DFT results

Formula & Symmetry & Case & Functional & Calculated energy band gap [eV] \\
\hline
Fe5NiPd2Pt2 & P4mm & (110)-oriented surface, 3.7 Å thick film & HSE12 & 0.00 \\